Simulation summary

compound  space group  system  functional  remark  result
bare Cu(111)  -  reaction C2H5O* + H2O → EtOH + OH* at a full inhibitor layer of ethanol (bound by EtOH → C2H5O* + ½ H2; 4.7 per nm²), 1.48 nm² cell, gas at 10 Pa  transition-state theory on optB88-vdW//r²SCAN+rVV10  r2SCAN+rVV10 missed its lab check on layers' densities and losses; includes a rearrangement of the surface  Arrhenius activation energy at 250 °C, relative to the adsorbed state 0.26 eV; log10 of the rate constant from the adsorbed state in s⁻¹ at 250 °C 11.2
fluorite-type ScH2  Fm-3m  -  optB88-vdW//rev-vdW-DF2  not checked against measurements  Gibbs free energy of formation at 200 °C from solid Sc and H2 gas at 1 bar (harmonic approximation) -0.502 eV per atom; Gibbs free energy of formation at 300 °C from solid Sc and H2 gas at 1 bar (harmonic approximation) -0.452 eV per atom; Gibbs free energy of formation at 400 °C from solid Sc and H2 gas at 1 bar (harmonic approximation) -0.403 eV per atom
water-induced Ga–As bond scission in aqueous Ga(OH)2(H2O)-AsH2 (a molecular model of GaAs)  -  6 further explicit waters, in pure water, hydrolysis  ωB97M-V/C-PCM//B3LYP-D4  this method missed its lab check; includes the metal's uptake of water; the metal may hold too few waters  complexation free energy at 25 °C (reactant complex minus separated reactants) -20.7 kJ mol⁻¹; TS1 Gibbs energy minus the sum of the isolated reactant Gibbs energies (H transfer, T = 25 °C) 74.5 kJ mol⁻¹; free energy ΔG of the uncleaved intermediate (no group other than water added to the metal) measured from the separate reactants at 25 °C 22.2 kJ mol⁻¹; relative free energy of the product complex (PC) at 25 °C, with the sum of the isolated reactants set to zero -2.1 kJ mol⁻¹
Si-O acid hydrolysis of Si(OH)F2-OH by H3O⁺(aq)  -  3 further explicit waters, etchant at 1 mol/L, associative path  LC-ωPBE-D3(BJ)/SMD//B3LYP-D4  this method missed its lab check; the change with temperature is unreliable; probably too high, as the hydronium must stay beside the bond  log10 of the reaction rate per bond in 1/s from the Eyring equation at 80 °C with 1 M etchant 1.7; log10 of the reaction rate per bond in 1/s from the Eyring equation at 160 °C with 1 M etchant 1.9
interstitial hydrogen in amorphous indium gallium zinc oxide (In:Ga:Zn = 2:1:1)  -  mean over 4 sites with 1 In around the site  DFT-HSE06  a learned potential made the glass; not checked against measurements; in r2SCAN it would probably ionise first at some sites  min. hopping barrier (single hop), H moving among metals, charge state -1 0.68 eV
Hf0.5Zr0.5O2:Pb (Pca2₁, 3.12% cation-site substitution, 1.56% of O sites vacant for charge balance)  -  stress-free, one quasi-random Zr16Hf15PbO63 cell  r²SCAN+rVV10  -  volume per cation 33.69 Å^3; average polar distortion amplitude per anion, measured from the fluorite positions 0.285 Å
OsHfP  P-62m, hexagonal  r2SCAN structure  r²SCAN + Boltzmann transport with a constant mean free path  this method missed its lab check; a component's sign depends on the scattering that is assumed; so anisotropic that a polycrystal's value can lie far from the mean  weak-field ordinary Hall coefficient at 295 K with the magnetic field along the a axis 1.07 ×10⁻¹⁰ m³/C; low-field ordinary Hall coefficient R_H at 295 K for B ∥ c 15.8 ×10⁻¹⁰ m³/C; ordinary ⟨R_H⟩ (295 K, B → 0, orientation average) 5.99 ×10⁻¹⁰ m³/C
Cl-covered Si(001)-2×1, strained by +1.5% in its plane  -  reaction H(g) + Cl* → HCl(g) (abstraction by a radical) at a surface Si atom, 2.44 nm² cell  RPBE//r²SCAN+rVV10  not checked against measurements  binding energy before reaction (negative if bound) 0.04 eV; reaction energy from separated reactants to separated products -0.71 eV; energy of the adsorbed products relative to the separated reactants, before desorption -0.66 eV; desorption energy of the gaseous product -0.04 eV